First-principles data

[rev-vdW-DF2//r2SCAN+rVV10] H-terminated Si0.5Ge0.5(100)-(2×1) with one H per dimer atom, etch step (*Si)2SiF2 + HF(g) + H2O(g) → (*Si)SiF3 + *SiH + H2O(g) (HF breaking the Si-Si back bond, with H2O as the proton's relay; once the site has reacted with 1 HF), Si site with initial bond lengths Si–F 1.60 and 1.61 Å, Si–Si 2.34 and 2.35 Å, cleavage of the 2.35 Å bond, 1.22 nm² surface cell (remark: not checked against measurements; one random arrangement of the alloy): co-adsorption energy of both molecules before reaction (negative if bound) = -0.81 eV, reaction energy (from the separated reactants to the separated products) = -1.10 eV, reaction energy (from the separated reactants to the adsorbed products, before desorption) = -1.23 eV, desorption energy of the gaseous product = 0.13 eV